compound  symmetry  case  functional  remark  result
amorphous WO3 with 4.1 OH per nm² (a model of tungsten's native oxide)  -  reaction HfCp(OMe)3 → Hf(C5H5)(OMe)2* + OMe* (HfCp(OMe)3 = (cyclopentadienyl)trimethoxohafnium), 1.46 nm² cell  optB88-vdW//r²SCAN+rVV10  not checked against measurements; one patch of a glass that a learned potential made; other bonds change too  ΔE, separated reactants → adsorbed products -1.77 eV
amorphous In-Ga-Zn oxide (In:Ga:Zn = 2:1:1)  -  O atom (bonded to 3 In; 3.97 Å from the defect) at interstitial H (charge -1; as a hydroxyl; nearest metals In at 2.5 Å, Zn at 2.5 Å, In at 2.6 Å, In at 2.6 Å and Zn at 2.7 Å)  r²SCAN  such values missed their lab check; a learned potential made the glass; metals trap two of the electrons, and in HSE06 such forms are almost never as stable as charge +1; the sign means little, as η is near 1  ¹⁷O quadrupolar coupling constant C_Q 3.94 MHz; electric field gradient asymmetry parameter 0.91
low-density non-crystalline InGaZnO4 (mass density 4.75 g/cm³)  -  Zn atom (neighbours O at 1.93, 1.95, 2.01 and 2.03 Å; nearest metal Zn at 2.81 Å; 2.49 Å from the defect) at an O vacancy (charge +1; the missing O was bonded to 2 In and 1 Ga; nearest metals In at 1.6 Å, Ga at 1.9 Å, Zn at 2.5 Å, In at 2.8 Å and Ga at 3.0 Å)  LAK on r²SCAN geometries  a learned potential made the glass; this form is never the stable one in HSE06  integrated s spin density within the atom's PAW sphere -0.004 electrons; p-projected spin density integrated over the atomic PAW sphere -0.003 electrons; on-site d spin population (PAW sphere) 0.013 electrons
gas-phase dissociative ionization e⁻ + SiEt2Cl → SiEtCl⁺ + C2H5 + 2 e⁻  -  -  CCSD(T)//ωB97X-D3(BJ)  not checked against measurements  Eth (thermochemical, 0 K) 10.66 eV
4H-silicon carbide  -  C interstitial paired with an O interstitial defect, 4H polytype, charge +1, spin 1/2, about Cs symmetry, nucleus: Si with 4 C at 1.85 to 1.89 Å, 2.46 Å from the atom with the most spin, mean of 2 alike  HSE  the isotropic part lacks core polarization  isotropic part of the ²⁹Si hyperfine tensor -37.6 MHz; ²⁹Si anisotropic HFCC A_aniso (A∥ = A_iso + 2A_aniso) -4.14 MHz
monoclinic HfO2  P21/c  Ni on Hf's site  DD-RSH-CAM  -  shortest Ni–O separation, defect charge -1 1.94 angstrom; Δr(Ni) from the lattice site, q = -1 0.14 angstrom; shortest Ni–O separation, defect charge -2 1.97 angstrom; Δr(Ni) from the lattice site, q = -2 0.23 angstrom
α-quartz SiO2  P3221  interstitial C, net spin 0 μB at charge 0 and 1 μB at charge -1  DD-r²SCAN  such values missed their lab check  E(q = 0, Req of q = -1) − E(q = 0, Req of q = 0) 2.42 eV; E(q = -1, Req of q = 0) − E(q = -1, Req of q = -1) 1.73 eV
pristine W(100)  -  one impact of a neutral 8 eV He atom, incident along the normal, on a line that passes 1.86 Å from W at the top and 1.91 Å from W at the top, slab at 0 K, at the moment of the greatest force on the projectile  r²SCAN molecular dynamics  one trajectory, not a mean  force felt by the impacting particle 9.5 eV/Å; instantaneous distance of the projectile from the nearest tungsten atom 1.47 angstrom; projectile depth coordinate measured from the host's highest atom (positive into the solid) 0.57 angstrom; kinetic energy of the projectile 1.31 eV
the gas-phase dissociation RhCp(C4H6) → Rh(C4H6) + Cp  -  ligand: butadiene  ωB97M-V//ωB97X-D3(BJ)  not checked against measurements  ΔE_diss(0 K) 4.26 eV
aqueous reaction with reactants SiH3F and H2O and products SiH2F(OH) and H2  -  undissociated molecules at 1 mol/L in pure water, no explicit solvent  r²SCAN-D4/SMD//B3LYP-D4  checked against only a few measurements  G(products) − G(reactants) at 25 °C -91.1 kJ mol⁻¹
amorphous In-Ga-Zn oxide (In:Ga:Zn = 4:1:1)  -  In atom (neighbours O at 2.07, 2.12, 2.13, 2.13 and 2.32 Å; nearest metal Zn at 3.10 Å; 4.06 Å from the defect) at an O vacancy (charge +1; the missing O was bonded to 2 In and 1 Ga; nearest metals In at 1.9 Å, In at 2.0 Å, Ga at 2.8 Å, In at 3.2 Å and In at 4.0 Å)  HSE06 on r²SCAN geometries  not checked against measurements; a learned potential made the glass; it may ionize in a larger cell; this method's Ga and In couplings were 30 to 70% too small in two measured radicals; the isotropic part lacks core polarization; this form is never the stable one in HSE06  isotropic hyperfine parameter a for In-115 109 MHz; principal value of A(¹¹⁵In) with the smallest magnitude 106 MHz; ¹¹⁵In hyperfine coupling tensor principal component (intermediate in magnitude) 107 MHz; largest-magnitude principal value of the ¹¹⁵In hyperfine tensor 115 MHz
Cl adsorbed on free-standing monolayer 1T-SnSe2  -  -  dielectric-dependent range-separated hybrid r²SCAN  one charge is never the lowest in HSE06 (negative U); such values missed their lab check  E(+1/0) - E_VBM 1.41 eV; E_CBM - E(+1/0) 0.95 eV; vacuum-referenced (+1/0) charge transition level -5.64 eV; E(0/-1) - E_VBM 1.46 eV; E_CBM - E(0/-1) 0.90 eV; vacuum-referenced (0/-1) charge transition level -5.59 eV
amorphous multicomponent oxide with In, Ga and Zn cations in a mole ratio of 4:2:3  -  O atom (bonded to 2 In, 1 Ga and 1 Zn at 1.88 to 2.24 Å), defect-free, quenched sample 6  r²SCAN with semicore states  such values missed their lab check; a learned potential made the glass  ¹⁷O quadrupolar coupling constant C_Q 2.56 MHz
ZrTiAs  I4/mmm  r2SCAN structure  HSE  -  areal ballistic conductance for transport normal to the (001) plane 0.232 ×10¹⁵ S/m²; areal ballistic conductance for transport normal to the (100) plane 0.564 ×10¹⁵ S/m²; areal ballistic conductance for transport normal to the (110) plane 0.498 ×10¹⁵ S/m²; areal ballistic conductance for transport normal to the (101) plane 0.551 ×10¹⁵ S/m²; areal ballistic conductance for transport normal to the (111) plane 0.495 ×10¹⁵ S/m²
inward diffusive transport of nitrogen at the aluminum termination of θ-CuAl2(001)  -  the most weakly bound atom of an adsorbed layer of 5.5 N atoms/nm² (4 per cell), with the others left on the surface, from its most stable site up to 2.15 Å deep to that 2.15 to 4.3 Å deep  BEEF-vdW + harmonic transition-state theory on rescaled rev-vdW-DF2 geometries and vibrations  not checked against measurements; a whole plane shifted sideways, so it may depend on the slab's size  log10 k (k in s⁻¹) at 200 °C 2.2; log10 k (k in s⁻¹) at 300 °C 4.1; log10 k (k in s⁻¹) at 400 °C 5.4
Ge(110) with H termination away from the reaction site  -  reaction H2O(g) → OH* + H* (dissociative adsorption) at two bonded surface atoms (bare Ge and bare Ge), 1.36 nm² cell  RPBE//r²SCAN+rVV10  r2SCAN+rVV10 missed its lab check on barriers  activation energy from the adsorbed state 1.20 eV; TS energy vs. separated reactants 0.98 eV; ΔE‡_rev 1.71 eV
isolated Cu adatom on Pd(110)  -  -  GGA-PBEsol  the same calculation in r2SCAN+rVV10 missed its lab check on metal adatoms  atomic adsorption energy with respect to the isolated atom (negative means binding) -4.041 eV
amorphous In-Zn oxide (In:Zn = 1:3)  -  Zn atom (bonded to 5 O at 2.01 to 2.15 Å), defect-free, quenched sample 1  r²SCAN with semicore states  such values missed their lab check; a learned potential made the glass  ⁶⁷Zn C_Q 11.5 MHz
gaseous [Al(NH2)3]2  -  -  PBE0-D3(BJ)  -  shortest Al-N bond in the coordination sphere of the central atom 1.790 angstrom; longest Al–N coordination distance at the Al center 1.950 angstrom; IAO charge on the central Al 1.25 e; q_Bader(Al), central atom 2.49 e; internuclear distance between the central atoms 2.824 angstrom
slab model of the tetragonal ZrO2 (110) surface (P42/nmc, free-standing, 6 cation layers)  -  indexed on a 3.6 × 3.6 × 5.2 Å cell, with 2 HF taken up on each face per 26 Å² cell  one-shot HSE06 on r²SCAN+rVV10 orbitals and geometries  not checked against measurements; sensitive to the arrangement of H  ΔIP vs. bare film (bulk VBM reference, mean of both surfaces) -0.52 eV
oxygen vacancy near the a-SiO2/a-InGaZnO4 interface  -  1.6 Å into the amorphous SiO2 from interface 1, total charge +1, reaction: H in the O vacancy → the vacancy + H on a nearby anion  HISS  one path at one site in one model; may include a change elsewhere in the stack; not checked against measurements  activation energy of the forward reaction 2.26 eV; energy of the transition state relative to the final state 2.41 eV; reaction energy ΔEr (EFS − EIS) -0.15 eV
gaseous WOBr⁻  -  anion of: bromooxotungsten  ωB97M-V//ωB97X-D3(BJ)  a ground state's spin is unsure  GS spin multiplicity 3
elementary step HCOOH* + O* → HCOO* + OH* on Mo(110)  -  -  optB88-vdW//rev-vdW-DF2  not checked against measurements  reaction energy with each species adsorbed separately 0.00 eV
rock salt titanium carbide  -  B_i diffusion, path: the lowest for long-range travel  RPBE  not checked against measurements  lowest principal component of the activation elastic dipole tensor, transition state minus the orientation average of the ground state (positive if the crystal expands) -1.0 eV; intermediate principal component of the activation elastic dipole, saddle point minus orientation-averaged ground state (positive if it expands the crystal) 1.0 eV; maximum eigenvalue of the elastic dipole difference P_saddle − ⟨Pgs⟩, with ⟨ ⟩ the average over orientations (positive = expansive) 16.6 eV